Simulation summary

Q: What does DFT-PBE give for cubic spinel cadmium indium oxide (+2.4% biaxial strain parallel to (001))?
A: The calculated band gap is 0.81 eV.

Q: What does DFT (LDA) give for cubic caesium silver antimony bromide?
A: The mean electron mass is 0.26 m_e.

As measured, unstrained MgF2 (P42/mnm) has a density of 3.18 g/cm³ (Irtran 1). As measured, unstrained MgF2 (rutile, P42/mnm) has a = 4.64, c = 3.06 Å.
Task: estimate the DFT-PBE result for rutile-type magnesium difluoride (+2% biaxial strain parallel to (001)).
Answer: lattice constant a 4.778 Å, lattice constant c 3.050 Å, density 2.972 g/cm³, mean distance to the nearest neighbour 2.020 Å, shortest distance from Mg to its first shell of neighbours 2.020 Å and longest distance from Mg to its first shell of neighbours 2.053 Å

Q: What does MEAM (force field) give for orthorhombic Co3Mn2Ni3 in No. 25?
A: The bulk modulus is 185 GPa.

Q: What does DFT-r2SCAN give for SrMnSi in P4/nmm?
A: The net moment is 0.77 μB/atom.

Task: estimate the DFT-PBE result for orthorhombic cobalt monogermanide in No. 62.
Answer: volume 13.4 Å³/atom

Q: What does r2SCAN+rVV10 give for hexagonal Ag3Pd3Sn2 in No. 187?
A: The density of states within about 0.2 eV of the Fermi level is 0.410 states/eV per atom.

Task: estimate the revTPSS result for orthorhombic Ca2SbSn in No. 38 (+1.6% biaxial strain parallel to (010)).
Answer: density of states within about 0.2 eV of the Fermi level 0.577 states/eV per atom and mean Fermi velocity 4.941 10⁵ m/s